Calculated properties

Task: estimate the DFT-LDA result for Ti2MnIr in P4/mmm.
Answer: formation enthalpy -0.73 eV per atom

Task: estimate the GGA-PBEsol result for Cd$_2$Hg$_2$S$_3$Se in P3m1.
Answer: formation enthalpy -0.38 eV per atom

Q: What does PBE+U give for C$_2$CdCoO$_6$ in R$\bar{3}$?
A: The formation enthalpy is -1.72 eV per atom.

Task: estimate the r²SCAN result for HfTaNbN3 in P3m1 (remark: doubtful: it includes the strain energy of another functional's geometry).
Answer: formation enthalpy -1.33 eV per atom

Task: estimate the WC result for Co$_3$Fe in P4/mmm.
Answer: formation enthalpy 0.03 eV per atom

Task: estimate the DFT-LDA result for SrHfSi3O9 in P-6c2 (remark: doubtful: it includes the strain energy of another functional's geometry).
Answer: formation enthalpy -3.32 eV per atom

Task: estimate the MACE-MPA-0 (machine-learned potential) result for NbSSe in R3m (remark: doubtful: it includes the strain energy of another functional's geometry).
Answer: formation enthalpy -0.94 eV per atom

Q: What does MACE-MPA-0 (machine-learned potential) give for HgSe$_2$Zn in P2?
A: The formation enthalpy is -0.32 eV per atom.

Q: What does PBEsol+D3(BJ) give for Ag$_7$AuInSn in Pm (remark: doubtful: it includes the strain energy of another functional's geometry)?
A: The formation enthalpy is 0.04 eV per atom.

Q: What does SevenNet-l3i5+D3(BJ) (machine-learned potential) give for K2Ag2GeSe4 in Fddd?
A: The formation enthalpy is -0.63 eV per atom.

Q: What does SevenNet-0 (machine-learned potential) give for TaC in P63/mmc (started as NiAs type)?
A: The formation enthalpy is -0.32 eV per atom.
In the lab, TaC (Fm-3m) shows a formation enthalpy of -0.737 eV/atom (298 K).

Q: What does RPBE give for MgN$_2$ in I4/mmm?
A: The formation enthalpy is 0.25 eV per atom.

Task: estimate the GGA-PBE result for As$_4$CHf$_4$ in I4/mmm (remark: doubtful: it includes the strain energy of another functional's geometry).
Answer: formation enthalpy -0.33 eV per atom

Task: estimate the GGA-PBE result for Al$_3$GaO$_8$Zn$_2$ in Cm.
Answer: formation enthalpy -2.25 eV per atom

Q: What does PET-OMat-S (machine-learned potential) give for AgCrSSe in R3m?
A: The formation enthalpy is -0.35 eV per atom.

Q: What does DFT-LDA give for BaInP$_2$Rb in P$\bar{4}$m2 (remark: doubtful: it includes the strain energy of another functional's geometry)?
A: The formation enthalpy is -0.30 eV per atom.